At the GGA-PBEsol level, Mo4Ti (C2/m) shows a density of states within about 0.2 eV of the Fermi level of 0.605 states/eV per atom. According to PET-MAD-S 1.6 (machine-learned potential), PdPt5Ta4 (P4/mmm) has a formation energy of -0.59 eV/atom. According to r²SCAN+D3(BJ), WSSe (Pm) (+2.25% uniaxial strain along [001]) has a lattice constant a of 5.591 Å, a lattice constant b of 3.230 Å, a lattice constant c of 13.09 Å, a density of 8.286 g/cm³, a mean distance to the nearest neighbour of 2.447 Å and a shortest distance from S to its first shell of neighbours of 2.398 Å. According to HSE, NiCaPH (P6_3mc) has a calculated band gap of 0.00 eV. At the r²SCAN+D3(BJ) level, C4H4TlI3N2 (P-1) (+1.5% uniaxial strain along [010], other dimensions held) shows a mean distance to the nearest neighbour of 1.572 Å, a shortest distance from N to its first shell of neighbours of 1.330 Å and a longest distance from N to its first shell of neighbours of 1.334 Å. According to PET-MAD-S 1.6+D3(BJ) (machine-learned potential), TaNa2CsSe4 (I-42m) has an elastic constant C44 of 4.17 GPa, a Poisson's ratio (Hill average) of 0.376, a longitudinal speed of sound in a polycrystal of 2.602 km/s, a transverse speed of sound in a polycrystal of 1.159 km/s and an elastic Debye temperature of 122.3 K. At the HSE level, ordered CaHf0.5Ti0.5O3 (I4/m) (remark: doubtful) shows a hole mass (harmonic mean over directions) of 1.945 m_e. According to HSE06+BSE, MgCN2 (P6_3/mmc) has a binding energy of the lowest direct exciton of 1.438 eV and a refractive index at 589 nm with excitons of 1.859. Measurements on GdMnSi (P4/nmm) find a saturation moment per atom of 1.7 μB (PbFCl type, 77 K, magnetisation). At the r²SCAN+SOC level, GdMnSi (P4/nmm) shows a magnetic moment of 3.21 μB/atom. According to GGA-PBEsol, ordered In0.5Sc0.5N (P-6m2) has a volume of 13.9 Å³/atom. According to HSE06+D3, ordered Ga0.625Al0.375Se0.875S0.125 (P3m1) (at 2 GPa) has a calculated band gap of 1.59 eV. According to PET-OMat-S (machine-learned potential), Bi2InAu2 (P6_3/mmc) (at 2 GPa) has a volume of 26.2 Å³/atom.